Computed values

compound & system & theory & remark & decadic logarithm of the complexation constant at 25 °C \\
\hline
the aqueous equilibrium [Zn(H2O)6]²⁺ + HPO4²⁻ ⇌ [Zn(HPO4)(H2O)5] + H2O & ligand, in any protonation state: phosphate & r2SCAN-D4/SMD//B3LYP-D4 with 12 explicit outer waters & the same calculation in ωB97M-V/SMD missed its lab check; the method's mean absolute error on like measurements is 1.9 log units & 5.4 \\